{"compound": "GaNbO4", "space_group": "#12", "method": "hybrid DFT (HSE06)", "calculated electronic band gap [eV]": 5.12}
{"compound": "SrCa2Se3", "space_group": "#164", "method": "GLLB-SC", "calculated electronic band gap [eV]": 4.20}
{"compound": "ordered Ga0.25Al0.75P0.75Sb0.25", "space_group": "#8", "system": "-3% uniaxial strain along [010]", "method": "hybrid DFT (HSE06)", "calculated electronic band gap [eV]": 0.78}
{"compound": "Sr2LaTaO6", "space_group": "C2/m", "system": "on the lattice of Ba2LaTaO6", "method": "HSE12", "calculated electronic band gap [eV]": 5.50}